Computed values

1. the gas-phase reaction Ir(allyl)(chd) → Ir(allyl) + chd, chd: 1,3-cyclohexadiene: ωB97M-V//PBE0-D3(BJ) (remark: not checked against measurements) bond dissociation enthalpy, ΔH_298 317.8 kJ mol⁻¹, ΔG_rxn at 298 K and 1 bar 262 kJ mol⁻¹, ΔG_rxn at 500 K and 1 bar 223 kJ mol⁻¹, ΔG_rxn at 700 K and 1 bar 184 kJ mol⁻¹
2. gas-phase reaction YF2 → YF + F: ωB97M-V//PBE0-D3(BJ) (remark: not checked against measurements) bond dissociation enthalpy, ΔH_298 603.8 kJ mol⁻¹, ΔG_rxn at 298 K and 1 bar 573 kJ mol⁻¹, ΔG_rxn at 500 K and 1 bar 552 kJ mol⁻¹, ΔG_rxn at 700 K and 1 bar 530 kJ mol⁻¹
3. gas-phase reaction PtCl → Pt + Cl: ωB97M(2)//PBE0-D3(BJ) (remark: not checked against measurements; spin-orbit coupling is treated only roughly; a ground state's spin is unsure; the program warned about an electronic state) bond dissociation enthalpy, ΔH_298 293.0 kJ mol⁻¹
4. the gas-phase reaction Ni(CO)2 → Ni(CO) + CO: ωB97M-V//PBE0-D3(BJ) (remark: this method missed its lab check) bond dissociation enthalpy, ΔH_298 165.7 kJ mol⁻¹, ΔG_rxn at 298 K and 1 bar 126 kJ mol⁻¹, ΔG_rxn at 500 K and 1 bar 99 kJ mol⁻¹, ΔG_rxn at 700 K and 1 bar 72 kJ mol⁻¹
5. gas-phase reaction PbEt4 → PbEt3 + Et: r2SCAN-D4//PBE0-D3(BJ) bond dissociation enthalpy, ΔH_298 181.3 kJ mol⁻¹
6. gas-phase reaction InH2(OiPr) → InH2 + OiPr: ωB97M(2)//PBE0-D3(BJ) (remark: not checked against measurements) bond dissociation enthalpy, ΔH_298 341.8 kJ mol⁻¹
7. the gas-phase reaction TiCl2(OiPr)2 → TiCl(OiPr)2 + Cl: CCSD(T)//PBE0-D3(BJ) bond dissociation enthalpy, ΔH_298 408.8 kJ mol⁻¹
8. the gas-phase reaction AgCl(CNMe) → AgCl + CNMe, CNMe: methyl isocyanide: ωB97M(2)//PBE0-D3(BJ) (remark: not checked against measurements) bond dissociation enthalpy, ΔH_298 163.7 kJ mol⁻¹
9. gas-phase reaction IrCp(CO)(PH3) → IrCp(CO) + PH3: PBE0-D3(BJ) (remark: not checked against measurements; a ground state's spin is unsure) bond dissociation enthalpy, ΔH_298 248.0 kJ mol⁻¹, molar reaction entropy Δ_rS_m at 298 K and 1 bar 167 J/(mol K)
10. gas-phase reaction Ti(OMe)4(OMe2) → Ti(OMe)4 + Me2O: ωB97M(2)//PBE0-D3(BJ) (remark: not checked against measurements) bond dissociation enthalpy, ΔH_298 40.3 kJ mol⁻¹
11. the gas-phase reaction Ag(C5Me5) → Ag + C5Me5: PBE0-D3(BJ) (remark: not checked against measurements) bond dissociation enthalpy, ΔH_298 101.8 kJ mol⁻¹, molar reaction entropy Δ_rS_m at 298 K and 1 bar 142 J/(mol K)
12. gas-phase reaction BiF → Bi + F: ωB97M-V//PBE0-D3(BJ) (remark: not checked against measurements; spin-orbit coupling is treated only roughly) bond dissociation enthalpy, ΔH_298 380.4 kJ mol⁻¹, ΔG_rxn at 298 K and 1 bar 350 kJ mol⁻¹, ΔG_rxn at 500 K and 1 bar 329 kJ mol⁻¹, ΔG_rxn at 700 K and 1 bar 307 kJ mol⁻¹
13. the gas-phase reaction Mo(PF3)5 → Mo(PF3)4 + PF3: ωB97M-V//PBE0-D3(BJ) (remark: this method missed its lab check) bond dissociation enthalpy, ΔH_298 157.7 kJ mol⁻¹, ΔG_rxn at 298 K and 1 bar 110 kJ mol⁻¹, ΔG_rxn at 500 K and 1 bar 76 kJ mol⁻¹, ΔG_rxn at 700 K and 1 bar 42 kJ mol⁻¹
14. gas-phase reaction Hf(NMe2)2(OiPr)2 → Hf(NMe2)2(OiPr) + OiPr: ωB97M-V//PBE0-D3(BJ) (remark: not checked against measurements) bond dissociation enthalpy, ΔH_298 509.3 kJ mol⁻¹, ΔG_rxn at 298 K and 1 bar 455 kJ mol⁻¹, ΔG_rxn at 500 K and 1 bar 415 kJ mol⁻¹, ΔG_rxn at 700 K and 1 bar 376 kJ mol⁻¹
15. gas-phase reaction Zr(NMe2)3(OSiH3) → Zr(NMe2)3 + OSiH3: r2SCAN-D4//PBE0-D3(BJ) (remark: not checked against measurements) bond dissociation enthalpy, ΔH_298 541.7 kJ mol⁻¹
16. gas-phase reaction Pt(EtCp)Me3 → Pt(EtCp)Me2 + Me: ωB97M-V//PBE0-D3(BJ) (remark: not checked against measurements) bond dissociation enthalpy, ΔH_298 216.3 kJ mol⁻¹, ΔG_rxn at 298 K and 1 bar 163 kJ mol⁻¹, ΔG_rxn at 500 K and 1 bar 128 kJ mol⁻¹, ΔG_rxn at 700 K and 1 bar 93 kJ mol⁻¹